crystal  space group  functional  magnetic moment per atom [μB/atom]
Mn3Pt3Hf2  Pmmm  DFT (PBEsol)  1.08